{"formula": "fluorinated α-Al2O3(0001), with 10.2 F per nm²", "case": "ligand transfer F* + CCl4 → Cl* + CFCl3, which hands Cl to a top Al atom (originally bonded to 2 O and 2 F), 1.37 nm² cell", "xc": "transition-state theory on HSE06-D3(BJ)//r2SCAN+rVV10", "remark": "r2SCAN+rVV10 missed its lab check on barriers; the starting site has a lower form", "common logarithm of the reaction frequency per free site in s⁻¹ at 150 °C, gas supplied at 1 Torr": -0.3, "common logarithm of the reaction frequency per free site in s⁻¹ at 250 °C, gas supplied at 1 Torr": 0.1, "common logarithm of the reaction frequency per free site in s⁻¹ at 350 °C, gas supplied at 1 Torr": 0.4, "log10 of the rate constant (s⁻¹) from the adsorbed state at 150 °C": 6.5, "log10 of the rate constant (s⁻¹) from the adsorbed state at 250 °C": 7.5, "log10 of the rate constant (s⁻¹) from the adsorbed state at 350 °C": 8.3}
{"formula": "β-Si3N4(0001) with 6.0 OH and 6.0 NH per nm²", "case": "etch step (*N)2(*NH)Si(OH) + H2O(g) → (*N)(*NH)Si(OH)2 + *NH (H2O breaking the Si-N back bond (to *N), with a neighbouring group of the surface as the proton's relay), 1.50 nm² cell", "xc": "transition-state theory on RPBE//r2SCAN+rVV10", "remark": "r2SCAN+rVV10 missed its lab check on barriers; the saddle may be that of another motion; the surface is metastable, as it has a lower form", "decadic logarithm of the barrier-crossing frequency per vacant site in s⁻¹ from the gas at 1 Torr and 25 °C": -31.5, "decadic logarithm of the barrier-crossing frequency per vacant site in s⁻¹ from the gas at 1 Torr and 250 °C": -17.3, "decadic logarithm of the barrier-crossing frequency per vacant site in s⁻¹ from the gas at 1 Torr and 600 °C": -9.7, "log10 of the rate constant in s⁻¹ for reaction from the adsorbed state at 25 °C": -23.6}